{"formula": "H at an interstitial site near the interface between (001)-oriented bixbyite In2O3 and an amorphous Al2O3 overlayer", "case": "within amorphous Al2O3, 2.1 Å off interface 1, attached to 1 O in charge state q = +1, to 1 Al in charge state q = -1", "xc": "TASK", "remark": "one site in one model; one charge is only metastable; the same calculation in HSE06 missed its lab check", "thermodynamic charge transition level ε(+1/-1) above the valence-band maximum of bixbyite In2O3 [eV]": 3.63}